DFT results

amorphous Si-doped Al2O3 (13 cation % Si)
functional: r2SCAN+rVV10
remark: a learned potential made the glass
electronic dielectric constant: 2.72
static dielectric constant: 7.88

a-In-Sn-Ge-O (cation ratio In:Sn:Ge = 52:36:12)
functional: r2SCAN+rVV10
remark: a learned potential made the glass
electronic dielectric constant: 4.29
static dielectric constant: 15.7

melt-quenched amorphous Si22C46H32 (at.%, 2.333 g/cm3)
functional: r2SCAN+rVV10
remark: a learned potential made the glass
electronic dielectric constant: 5.47
static dielectric constant: 7.43

melt-quenched amorphous In18Sb6Se76
functional: r2SCAN+rVV10
remark: a learned potential made the glass
electronic dielectric constant: 9.32
static dielectric constant: 20.2

melt-quenched amorphous (In2O3)0.329(ZnO)0.378(ZrO2)0.224(Ga2O3)0.07
functional: r2SCAN+rVV10
remark: a learned potential made the glass
electronic dielectric constant: 4.32
static dielectric constant: 16.5

melt-quenched amorphous (HfO2)0.491(Al2O3)0.132(La2O3)0.126(TiO2)0.252
functional: r2SCAN+rVV10
remark: a learned potential made the glass
electronic dielectric constant: 4.22
static dielectric constant: 18.2

melt-quenched amorphous Si0.53Al0.47O1.177N0.392
functional: r2SCAN+rVV10
remark: a learned potential made the glass
electronic dielectric constant: 2.85
static dielectric constant: 6.63

amorphous Al56Lu33Si11 oxide
functional: r2SCAN+rVV10
remark: a learned potential made the glass
electronic dielectric constant: 3.05
static dielectric constant: 10.3

melt-quenched amorphous (SiO2)0.802(Li2O)0.198
functional: r2SCAN+rVV10
remark: a learned potential made the glass
electronic dielectric constant: 2.33
static dielectric constant: 5.43

melt-quenched amorphous (Al2O3)0.613(HfO2)0.387
functional: r2SCAN+rVV10
remark: a learned potential made the glass
electronic dielectric constant: 3.22
static dielectric constant: 10.8

melt-quenched amorphous Ge23Sb11Se42S24
functional: r2SCAN+rVV10
remark: a learned potential made the glass
electronic dielectric constant: 6.20
static dielectric constant: 9.91

melt-quenched amorphous (Ta2O5)0.403(TiO2)0.387(La2O3)0.121(Nb2O5)0.089
functional: r2SCAN+rVV10
remark: a learned potential made the glass
electronic dielectric constant: 4.52
static dielectric constant: 24.1

melt-quenched amorphous Sb58Se42
functional: r2SCAN+rVV10
remark: a learned potential made the glass
electronic dielectric constant: 17.8
static dielectric constant: 46.7

melt-quenched amorphous (SiO2)0.57(HfO2)0.29(PbO)0.14
functional: r2SCAN+rVV10
remark: a learned potential made the glass
electronic dielectric constant: 3.03
static dielectric constant: 9.21

melt-quenched amorphous Ge40Se28S32
functional: r2SCAN+rVV10
remark: a learned potential made the glass
electronic dielectric constant: 7.30
static dielectric constant: 12.9

melt-quenched amorphous In20Ge25As6Se49
functional: r2SCAN+rVV10
remark: a learned potential made the glass
electronic dielectric constant: 11.5
static dielectric constant: 21.7